Q: What does harmonic transition-state theory on rev-vdW-DF2 give for the reaction Pt(MeCp)(CH3)2* → Pt(MeCp)(CH3)* + CH3* on Pt(111) (remark: this method missed its lab check on barriers)?
A: The log10 k_fwd (s⁻¹) at 200 °C is 5.8, the log10 k_fwd (s⁻¹) at 300 °C is 7.1, the log10 k_fwd (s⁻¹) at 400 °C is 8.0 and the lg(k_rev/s⁻¹) at 300 °C, site-normalised, unit coverages is 3.5.

Task: estimate the scalar-relativistic r2SCAN result for the Se–Sn pair (neutral atoms, isolated) (head-on approach along the lowest potential curve found, at the stated c.m. energy) (remark: not checked against measurements).
Answer: apsis of the collision at 1000 eV 0.664 angstrom and apsis of the collision at 3000 eV 0.470 angstrom

Task: estimate the LDA result for anatase TiO2:N,H (1 N replacing O, 1 interstitial H, 8-formula-unit cell) (most stable of the configurations considered, cell and ions relaxed without stress, Cm (No. 8), a ≤ b along the ideal anatase axes) (remark: not checked against measurements).
Answer: lattice parameter a 3.732 angstrom, b-axis length 3.756 angstrom, unit-cell edge length c 9.489 angstrom, volume per formula unit 33.25 Å^3 and maximum deviation of the cell angles from 90° 0.5 degrees

Task: estimate the r2SCAN with a full core hole result for an O atom (neighbours Zn at 1.88 Å (which has 4 O), Zn at 1.98 Å (4 O), Zn at 2.05 Å (4 O), In at 2.28 Å (6 O)) in amorphous In-Zn oxide (In:Zn = 1:3) (defect-free, quenched sample 3, 1 eV broadening, energy scale calibrated to ZnO's measured peak) (remark: not checked against measurements; a learned potential made the glass).
Answer: O K-edge XANES peak height (absolute cross section, peak 1 of 4) 0.83 Mb, O K-edge XANES peak height (absolute cross section, 2nd of 4 peaks) 0.88 Mb, absolute height of the 3rd of 4 oxygen K-edge absorption peaks 0.40 Mb and oxygen K-edge X-ray absorption cross section at peak 4 of 4 0.37 Mb